First-principles data

compound; case; functional; remark; nuclear quadrupole coupling constant C_Q of ¹⁷O [MHz]; quadrupolar asymmetry parameter ηQ
In-Ga-Zn oxide (amorphous, 1:3:2 metal atomic ratio); "O atom (bonded to 1 In and 2 Ga; 3.54 Å from the defect) at interstitial H (charge -1; as a hydroxyl; nearest metals Ga at 2.4 Å, Zn at 2.4 Å, In at 2.7 Å, Ga at 3.0 Å and Ga at 3.0 Å)"; r2SCAN; "such values missed their lab check; a learned potential made the glass; metals trap two of the electrons, and in HSE06 such forms are almost never as stable as charge +1; the sign means little, as η is near 1"; 4.11; 0.94